- Ru5Rh3 [Pmm2]: r²SCAN formation energy from the elements 0.00 eV atom⁻¹
- BaAl2 [P6/mmm]: r²SCAN formation energy from the elements -0.26 eV atom⁻¹